Computed values

Nb3Ir (space group Pm-3n), Re substituting for Ir, 1 in 8 | r²SCAN | electronic DOS in a window of about ±0.4 eV centered on the Fermi energy: 0.653 states/eV per atom
Ga2AlB2As5 (space group Cm), tellurium substituting for boron (site 1 of 2), 1 out of 12 | PET-OMat-S+D3(BJ) (machine-learned potential) | ΔE_sub: 2.0 eV
Sc3SiSe2 (space group C2/c), neutral hydrogen interstitial, 36-atom supercell | HSEsol | electronic DOS in a window of about ±0.4 eV centered on the Fermi energy: 0.264 states/eV per atom
Nb3Al2 (space group P4/mbm), (100) surface, 10.4 Å thick | HSE06 | calculated energy gap: 0.0 eV
Zr2NbSnS6Te2 (space group Cm) | PET-MAD-S 1.6 (machine-learned potential) (remark: doubtful: it includes the strain energy of another functional's geometry) | formation enthalpy: -1.1 eV/atom
CaGa4O7 (space group C2/c), rhenium substituting for gallium (site 2 of 2), 1 out of 8 | r²SCAN | total spin magnetic moment of the cell: 2 Bohr magnetons | largest atomic spin magnetic moment: 0.995 Bohr magnetons
Sc4IrCu2Al (space group R-3m), (10-10) surface, 6.6 Å film | PBEsol | surface energy per unit area: 1.7 J/m2
ordered MgS0.5Te0.5 (space group I-42d), neutral tellurium-on-sulfur antisite, 32-atom supercell, referenced to the pure elements | r²SCAN | ΔE_f: 1.4 eV
Al7PAs6 (space group Cm), germanium substituting for arsenic (site 6 of 6), 1 out of 18 | r²SCAN (remark: doubtful: the k-mesh, or the interpolation on it, may be too coarse) | lattice constant a: 13.30 Å | b-axis lattice constant: 3.960 Å | c lattice constant: 12.08 Å | average of the 4 shortest interatomic distances from the doping site: 2.465 Å
ScPd5S (space group P4/mmm), neutral S vacancy, 28-atom cell | PBEsol | electronic DOS in a window of about ±0.4 eV centered on the Fermi energy: 0.357 states/eV per atom
K3Na3As2PH3 (space group R3) | PET-MAD-S 1.6 (machine-learned potential) | bulk modulus B: 19 GPa
Ti2VMoC4 (space group R3m), hafnium substituting for titanium (site 1 of 2), 1 out of 8 | HISS (remark: doubtful: the cells may differ in a second way, such as a distortion that only some of them made, so their differences needn't come from the stated change) | electronic DOS in a window of about ±0.4 eV centered on the Fermi energy: 0.202 states/eV per atom